Calculated properties

| Formula | System | Method | Shortest manganese-copper distance [Å] | q_Bader(Mn solute) [e] | Extra boundary-normal displacement of the grains compared with the clean boundary (positive = expansion) [Å] | Magnetic moment of the Mn solute [Bohr magnetons] |
|---|---|---|---|---|---|---|
| Mn at the Σ5 (210)[001] symmetric tilt grain boundary of Cu (fcc) | substitutional at Cu site, 7.0 solute atoms/nm² | r2SCAN | 2.65 | 0.77 | 0.29 | 4.12 |